DFT results

We ran r2SCAN with HSE06 band edges on the antimony–SiGe(100) interface and found that its n-type SBH is 0.538 eV and its p-type SBH is 0.497 eV.
We ran r2SCAN with HSE06 band edges on the NiGa–In2AsP(110) interface (remark: this method failed a lab check: a barrier's change between two contacts on one III–V crystal; this method failed a lab check: a barrier's change between two nitrides or other such compounds on Si or Ge) and found that its n-type SBH is -0.0981 eV and its p-type SBH is 0.849 eV.
We ran r2SCAN+rVV10 with HSE06 band edges on Im-3m Fe(100) on Pnma SrZrO3(010) (remark: this method failed a lab check: a barrier's change between two metals on one substrate) and found that its n-type SBH is 1.80 eV and its p-type SBH is 3.50 eV.
When monolayer SnSe on VN(100) is calculated with r2SCAN+rVV10 with HSE06 band edges (remark: this method failed a lab check: a barrier's change between two contacts, against spectra), the n-type SBH is 0.494 eV and the p-type SBH is 1.05 eV.